Calculated properties

r²SCAN+rVV10 predicts that monoclinic Tl<sub>2</sub>AgU<sub>2</sub>S<sub>6</sub> (space group C2/m) has a spin polarization of the density of states at the Fermi level of 100 %.
DFT-r2SCAN gives Y3Fe2CoNi6 (space group R-3m) a spin polarization of the density of states at the Fermi level of -29 %.
r²SCAN+U predicts that tetragonal Mg<sub>30</sub>MnAlO<sub>32</sub> (space group P4/mmm) has a spin polarization of the density of states at the Fermi level of -97 %.
DFT-r2SCAN predicts that monoclinic Rb<sub>4</sub>K<sub>2</sub>Hg<sub>2</sub>O (space group C2/m) has a spin polarization of the density of states at the Fermi level of -3 %.
DFT-r2SCAN gives hexagonal SrLa<sub>2</sub>Rh (space group P6<sub>3</sub>/mmc) a spin polarization of the density of states at the Fermi level of 16 %.
DFT-r2SCAN predicts that tetragonal NiPd<sub>9</sub>Zn<sub>2</sub> (space group P4/mmm) has a spin polarization of the density of states at the Fermi level of -22 %.
DFT-r2SCAN gives orthorhombic FeNiAl<sub>12</sub> (space group Amm2) a spin polarization of the density of states at the Fermi level of 2 %.
DFT-r2SCAN predicts that NiPd6Cu (space group P4/mmm) has a spin polarization of the density of states at the Fermi level of -37 %.
r²SCAN+rVV10 gives cubic La<sub>6</sub>CBi<sub>2</sub> (space group Fm-3m) a spin polarization of the density of states at the Fermi level of 10 %.
DFT-r2SCAN gives rhombohedral SrLa<sub>2</sub>Ni (space group R3m) a spin polarization of the density of states at the Fermi level of 3 %.